DFT results

r2SCAN+rVV10 gives monoclinic CsTlInCl₃ (C2/m, monoclinic) a mean Bader charge (Cs) of 0.86 e, a mean Bader charge (Tl) of 0.67 e, a mean Bader charge (In) of 0.72 e and a mean Bader charge (Cl) of -0.75 e.
r2SCAN+U gives monoclinic La₂CoF₈ (C2/m, monoclinic) a mean Bader charge (La) of 2.39 e, a mean Bader charge (Co) of 1.57 e and a mean Bader charge (F) of -0.79 e.